Calculated properties

Calculations on a surface Ir atom (bonded to 9 Ir, and to Ti of the adsorbate; level with the adsorbate-free surface's top heavy atom) beside intact adsorbed TiI4 on bare Ir(111) (coverage 0.98 per nm²) with RPBE ΔSCF on r2SCAN+rVV10 geometries (remark: its lab check passed, but had no case like this; partly dissociated, with a bond stretched by over 18%; at best metastable, as a reacted form is lower) yield an Ir 4f7/2 binding energy (referenced to the Fermi level, calibrated to one measured line) of 60.53 eV and an Ir 4f7/2 binding energy shift relative to the substrate peak of -0.28 eV.